Simulation summary

With HSE06 on r²SCAN geometries, we obtain for an O atom (bonded to 1 In and 2 Ga; 2.85 Å from the defect) at an O vacancy (charge +2; the missing O was bonded to 1 In and 2 Ga; nearest metals In at 1.9 Å, Ga at 2.0 Å, Ga at 2.1 Å, In at 3.3 Å and In at 3.4 Å) in amorphous ternary oxide containing indium and gallium in a mole ratio of 1 to 2 (remark: such values missed their lab check; a learned potential made the glass; includes a lasting rearrangement of the glass) a quadrupole coupling C_Q of ¹⁷O of 5.92 MHz.

With r²SCAN, we obtain for an O atom (bonded to 1 In, 2 Ga and 1 Zn; 2.63 Å from the defect) at an O vacancy (charge 0; the missing O was bonded to 1 In and 2 Ga; nearest metals Ga at 1.6 Å, Ga at 1.7 Å, In at 2.0 Å, Ga at 3.0 Å and Ga at 3.3 Å) in a-InGaZnO (In:Ga:Zn = 1:4:1) (remark: such values missed their lab check; a learned potential made the glass) a quadrupole coupling C_Q of ¹⁷O of -2.73 MHz and a field-gradient asymmetry η of 0.30.